First-principles data

amorphous In-Ga-Zn-O (In:Ga:Zn = 1:3:6), Zn atom (bonded to 4 O; 2.70 Å from the defect) at interstitial H (charge -1; as a hydroxyl; nearest metals Zn at 2.6 Å, Zn at 2.7 Å, Zn at 2.9 Å, Ga at 3.0 Å and In at 3.2 Å) by r²SCAN (remark: not checked against measurements; a learned potential made the glass; it may ionize in a larger cell; metals trap two of the electrons, and in HSE06 such forms are almost never as stable as charge +1; without the cell's charged background, about 0.2 eV higher per unit of positive charge; with the core hole its sign may differ) → initial-state Zn 1s binding energy relative to the average for zinc in the defect-free film 0.39 eV, defect-induced initial-state shift in the Zn 1s binding energy of the same atom 0.13 eV
gallium zinc oxide (amorphous, 1 Ga per 1 Zn), Zn atom (bonded to 4 O; 3.87 Å from the defect) at an O vacancy (charge +2; the missing O was bonded to 2 Ga and 2 Zn; nearest metals Ga at 2.2 Å, Zn at 2.4 Å, Zn at 2.5 Å, Ga at 2.6 Å and Ga at 3.2 Å) by r²SCAN (remark: not checked against measurements; a learned potential made the glass; without the cell's charged background, about 0.2 eV higher per unit of positive charge; with the core hole its sign may differ) → initial-state Zn 1s binding energy relative to the average for zinc in the defect-free film 0.03 eV, defect-induced initial-state shift in the Zn 1s binding energy of the same atom 0.13 eV
indium zinc oxide (amorphous, 1 In per 2 Zn), Zn atom (bonded to 4 O; 2.02 Å from the defect) at an O vacancy (charge +2; the missing O was bonded to 4 Zn; nearest metals Zn at 2.0 Å, Zn at 2.4 Å, Zn at 2.8 Å, Zn at 2.8 Å and Zn at 3.1 Å) by r²SCAN (remark: not checked against measurements; a learned potential made the glass; includes a lasting rearrangement of the glass; without the cell's charged background, about 0.2 eV higher per unit of positive charge; with the core hole its sign may differ) → initial-state Zn 1s binding energy relative to the average for zinc in the defect-free film 0.45 eV, defect-induced initial-state shift in the Zn 1s binding energy of the same atom 0.35 eV
indium zinc oxide (amorphous, 1 In per 1 Zn), Zn atom (neighbours O at 1.92, 1.96, 2.00 and 2.07 Å; nearest metal Zn at 2.81 Å), pristine, quenched model 5 by r²SCAN (remark: not checked against measurements; a learned potential made the glass) → initial-state Zn 1s binding energy relative to the average for zinc in the defect-free film -0.18 eV